Simulation summary

With RPBE on rescaled r2SCAN geometries, we obtain for a free-standing 1.94 nm thick (100) film of RhAl (Pm-3m) (13 atomic layers, both faces Al-terminated, 300 K, current along [011]) (remark: not checked against measurements) a ballistic conductance per width (Fermi level shifted by -0.2 eV) of 11.2 G₀/nm, a ballistic conductance per width (Fermi level shifted by -0.1 eV) of 12.4 G₀/nm, a ballistic conductance per width (Fermi level shifted by +0.1 eV) of 15.5 G₀/nm and a ballistic conductance per width (Fermi level shifted by +0.2 eV) of 17.5 G₀/nm.